{"compound": "α-alumina", "system": "interstitial Ta atom, N↑ − N↓ equivalent to 2 μB at q = -1 and 1 μB at q = -2, higher-lying local minimum at q = -1", "method": "HISS", "remark": "one charge is never the lowest (negative U); this method missed its lab check", "trap level Et − Ev (-1/-2) [eV]": 6.77, "trap depth Ec − Et (-1/-2) [eV]": 2.68}